CN₂Ti₆Zr₃ in C2/m, ε_biax = +2.4% in the (001) plane | HSE06 (remark: without LO-TO splitting) | highest optical phonon frequency at Γ: 643 cm^-1